Simulation summary

| crystal | system | method | remark | result |
|---|---|---|---|---|
| hydroxylated α-Al2O3 (0001) facet with bridge-bonded OH at a surface concentration of 15.3/nm² | Nb atom (bonded to 5 Cl, and to O of the surface) of intact adsorbed NbCl5, coverage = 0.73/nm2 | HSE06 ΔSCF on r2SCAN+rVV10 geometries | not checked against measurements; a bond of the surface opens; less sure, as electrons probably drifted into a level that the hole pulls down; less sure for a transition metal in a compound | ΔBE(Nb 3d5/2) vs. gas-phase NbCl5 (reference Nb bonded to 5 Cl) -2.44 eV |
| clean Si-Co-Si trilayer-terminated CoSi2(111) | Nb atom (in Cl3Nb; bonded to 3 Cl, and to 4 Si and 3 Co of the surface) of reacted NbCl5 (split into Cl3Nb (on Co and Si) and 2 × Cl (on Si)), coverage = 0.91/nm2 | PBEsol ΔSCF on r2SCAN+rVV10 geometries | not checked against measurements; other products may be lower; less sure for a transition metal in a compound | XPS chemical shift of Nb 3d5/2 vs. Nb bonded to 5 Cl in NbCl5(g) (adsorbate-free surface work function added) -5.28 eV |